{"formula": "tetragonal copper dialuminide", "sg": "I4/mcm", "case": "Sn replacing Al, chemical potentials bounded by the elemental phases or spontaneous vacancy formation, competing compounds not considered", "xc": "PBEsol on r²SCAN geometries", "remark": "not checked against measurements", "solution energy of Sn under Cu-rich conditions, relative to bulk Sn [eV]": 0.28, "solution energy of Sn under Al-rich conditions, relative to bulk Sn [eV]": 0.54}
{"formula": "an extra Li atom in amorphous SiOₓ with x = 1.5", "case": "charge +1, Fermi level at mid-gap, mean over cells' lowest sites", "xc": "r2SCAN meta-GGA", "remark": "not checked against measurements; the glass is a bond-switching model", "heat of solution relative to bulk Li [eV]": -1.00, "solution energy referenced to the isolated Li atom [eV]": -2.58}
{"formula": "orthorhombic dinickel silicide", "sg": "Pnma", "case": "F interstitial defect, most favorable position, F surrounded by 1 Si and 3 Ni atoms, with respect to F in gaseous F2", "xc": "r2SCAN meta-GGA", "remark": "not checked against measurements", "energy of solution ΔE_sol (ZPE not included) [eV]": 1.06, "dissolution energy including zero-point vibrational energy [eV]": 1.08}
{"formula": "an extra Ru atom in amorphous HfO2", "case": "charge +1, Fermi level at mid-gap, mean over cells' lowest sites", "xc": "r2SCAN meta-GGA", "remark": "not checked against measurements; a learned potential made the glass", "heat of solution relative to bulk Ru [eV]": 2.82, "solution energy referenced to the isolated Ru atom [eV]": -3.45}
{"formula": "hexagonal tantalum disilicide", "sg": "P6_222", "case": "Cu replacing Si, chemical potentials bounded by the elemental phases or spontaneous vacancy formation, competing compounds not considered", "xc": "PBEsol on r²SCAN geometries", "remark": "not checked against measurements", "solution energy of Cu under Ta-rich conditions, relative to bulk Cu [eV]": 0.05, "solution energy of Cu under Si-rich conditions, relative to bulk Cu [eV]": 0.92}
{"formula": "FSG dielectric (SiOF) with [F] = 7 at.% (Si36F8O68)", "case": "one N2 molecule, most stable site in a single supercell, center 3.06 Å from the nearest unperturbed host atom, shortest guest–host distance d(N–F) = 3.04 Å", "xc": "r²SCAN+rVV10", "remark": "not checked against measurements; the glass is a bond-switching model", "insertion energy (from the gas phase, negative when bound) [eV]": -0.28, "ZPE correction to the solution energy [eV]": 0.02}
{"formula": "Si28B6P4O75 glass (a borophosphosilicate with Si, B and P in the atomic proportions 14:3:2)", "case": "one HF molecule, most stable site in a single supercell, center 2.12 Å from the nearest unperturbed host atom, shortest guest–host distance d(H–O) = 1.47 Å", "xc": "rev-vdW-DF2 on r²SCAN+rVV10 geometries", "remark": "not checked against measurements; the glass is a bond-switching model; for the intact gas, which may also react with the glass", "insertion energy (from the gas phase, negative when bound) [eV]": -0.33}
{"formula": "orthorhombic nickel monosilicide", "sg": "Pnma", "case": "He interstitial defect, lowest-energy site, He coordinated by 4 Si and 6 Ni, relative to He gas", "xc": "PBEsol on rescaled r²SCAN geometries", "remark": "not checked against measurements", "energy of solution ΔE_sol (ZPE not included) [eV]": 3.69, "ΔE_sol (with r2SCAN ZPE correction) [eV]": 3.82}
{"formula": "Al3O3N in the amorphous state", "case": "one He atom, most stable site in a single supercell, center 2.18 Å from the nearest unperturbed host atom, shortest guest–host distance d(He–Al) = 2.20 Å", "xc": "rev-vdW-DF2 on r²SCAN+rVV10 geometries", "remark": "not checked against measurements; a learned potential made the glass", "insertion energy (from the gas phase, negative when bound) [eV]": 0.41}
{"formula": "cubic ruthenium aluminide", "sg": "Pm-3m", "case": "He interstitial defect, lowest-energy site, He coordinated by 2 Ru and 4 Al, relative to He gas", "xc": "PBEsol on rescaled r²SCAN geometries", "remark": "not checked against measurements", "energy of solution ΔE_sol (ZPE not included) [eV]": 4.48, "ΔE_sol (with r2SCAN ZPE correction) [eV]": 4.58}
{"formula": "an extra V atom in amorphous SiO2", "case": "charge +1, Fermi level at mid-gap, mean over cells' lowest sites", "xc": "PBEsol on r²SCAN geometries", "remark": "not checked against measurements; a learned potential made the glass", "heat of solution relative to bulk V [eV]": 3.07, "solution energy referenced to the isolated V atom [eV]": -2.90}
{"formula": "an extra Ni atom in amorphous CaMgSi2O6", "case": "charge 0, mean over cells' lowest sites", "xc": "r²SCAN+rVV10 on r²SCAN geometries", "remark": "not checked against measurements; a learned potential made the glass", "heat of solution relative to bulk Ni [eV]": 2.10, "solution energy referenced to the isolated Ni atom [eV]": -2.75}
{"formula": "tetragonal titanium aluminide", "sg": "P4/mmm", "case": "O interstitial defect, lowest-energy site, O coordinated by 1 Al and 4 Ti, O from H2O with H2 as by-product", "xc": "r²SCAN+rVV10 on rescaled r²SCAN geometries", "remark": "not checked against measurements; run without spin, though r2SCAN would give the crystal moments", "energy of solution ΔE_sol (ZPE not included) [eV]": -1.29, "ΔE_sol (with r2SCAN ZPE correction) [eV]": -1.51}
{"formula": "MoN", "sg": "Pnma", "case": "Ag on N's site, rich limits set by the pure elements or spontaneous vacancies, ignoring other compounds", "xc": "PBEsol on r²SCAN geometries", "remark": "not checked against measurements; the perfect host can distort, which makes this less sure", "solution energy of Ag under Mo-rich conditions, relative to bulk Ag [eV]": 6.31, "solution energy of Ag under N-rich conditions, relative to bulk Ag [eV]": 7.38}
{"formula": "SiO2 in the amorphous state", "case": "one H2O molecule, most stable site in a single supercell, center 1.93 Å from the nearest unperturbed host atom, shortest guest–host distance d(H–O) = 1.65 Å", "xc": "r²SCAN on r²SCAN+rVV10 geometries", "remark": "not checked against measurements; a learned potential made the glass", "insertion energy (from the gas phase, negative when bound) [eV]": -0.32}
{"formula": "extra Al atom in porous organosilicate glass (SiCOH) with two methyl groups to three Si", "case": "charge state q = +2, electron chemical potential at midgap, average over the cells' most stable sites", "xc": "HSE06 on r²SCAN geometries", "remark": "not checked against measurements; the glass is a bond-switching model", "solution energy referenced to the isolated Al atom [eV]": -0.35}